Simulation summary

Crystal & Case & experimental value & Method & Surface energy γ [J/m^2] \\
\hline
hexagonal close-packed elemental lead & (10-10) slab, film 9.0 angstroms in thickness & Pb (fcc, Fm-3m): mean surface energy 0.61 J/m² (best value, extrapolated to 0 K) & rev-vdW-DF2 & 0.49 \\